First-principles data

- AuCoS2 (P2/c): r2SCAN lattice parameter a 6.783 Å, length of lattice vector b 3.361 Å, lattice constant c 5.880 Å
- Cu4ZnAl (C2/m): r2SCAN lattice parameter a 8.288 Å, length of lattice vector b 3.474 Å, lattice constant c 5.365 Å
- Sc5SbTe4 (I4/m), bromine replacing tellurium (Br_Te), substitution level 1/12: r2SCAN lattice parameter a 9.321 Å, lattice constant c 5.869 Å, average distance from the impurity site to the 6 nearest atoms 3.141 Å, volume change per atom -0.116 %
- BeAg2SnS4 (I-4): HSE06 lattice parameter a 5.737 Å, lattice constant c 10.34 Å, ρ 4.606 g/cm³, avg. NN distance r_NN 2.267 Å, ⟨d_NN⟩ for S 2.117 Å